[B3LYP-D4/C-PCM with no outer waters] [Al(HP₂O₇)(OH)(H₂O)₃]⁻(aq), octahedral, singlet, ligand bound by 2 phosphoryl O, protonated at phosphoryl O; ligand, in any protonation state: pyrophosphate: shortest bond length from Al to the ligand's phosphoryl O = 1.853 Å, longest bond length from Al to the ligand's phosphoryl O = 1.892 Å, Al–OH distance = 1.831 Å, shortest Al–OH2 bond length = 1.968 Å, max. aluminum–water bond length r(Al–O_w) = 1.977 Å